According to DFT-PBEsol, In2ScAlAs4 in R3m has a lowest zone-centre optic mode frequency (negative when imaginary) of 26.94 cm-1.

At the PET-OMat-S (machine-learned potential) level, Ni2 Pt1 W1 in I-4m2 shows a lowest zone-centre optic mode frequency (negative when imaginary) of 129.6 cm-1.

According to DFT-PBEsol, Ir1 K1 Te2 in P-3m1 has a lowest zone-centre optic mode frequency (negative when imaginary) of 89.60 cm-1.

According to rigid-ion Morse (force field), Ca2 O3 Zn1 in Cmc21 has a lowest zone-centre optic mode frequency (negative when imaginary) of 111.3 cm-1.

According to MACE-MPA-0 (machine-learned potential), Cr5 Ti1 in C2/m has a lowest zone-centre optic mode frequency (negative when imaginary) of 165.8 cm-1.

At the r2SCAN+D3(BJ) level, Hf3 Se4 Te2 in C2/m (-1.5% biaxial strain in the (100) plane) shows a lowest zone-centre optic mode frequency (negative when imaginary) of 51.84 cm-1.

According to DFT-r2SCAN, K3 O4 V1 in I-42m (+2% biaxial strain in the (001) plane, other dimensions held) has a lowest zone-centre optic mode frequency (negative when imaginary) of 68.44 cm-1, a relative permittivity ε_r (electronic contribution, averaged over directions) of 2.439, an isotropically averaged refractive index n(λ → ∞) of 1.562 and an optical anisotropy Δn (n_e − n_o) of -0.002.

At the PET-OMat-S+D3(BJ) (machine-learned potential) level, MgScNS in P4/mmm shows a lowest zone-centre optic mode frequency (negative when imaginary) of -196.9 cm-1.

According to DFT-PBEsol, Mg4 N6 Nb1 Ta1 in Cm (at 7.5 GPa) has a lowest zone-centre optic mode frequency (negative when imaginary) of 137.7 cm-1, a relative permittivity ε_r (electronic contribution, averaged over directions) of 6.538 and an isotropically averaged refractive index n(λ → ∞) of 2.557.

At the PET-MAD-S 1.6 (machine-learned potential) level, AgCuTl2S4 in I-42m shows a lowest zone-centre optic mode frequency (negative when imaginary) of 44.55 cm-1.

According to DFT-r2SCAN, K2NiF4-type Ca2SiO4 in I4/mmm (+1.5% shear strain between [001] and [100]) has a lowest zone-centre optic mode frequency (negative when imaginary) of 201.9 cm-1.

At the PET-OMat-S (machine-learned potential) level, C1 N5 Ta4 Ti2 in P3m1 shows a lowest zone-centre optic mode frequency (negative when imaginary) of 56.03 cm-1.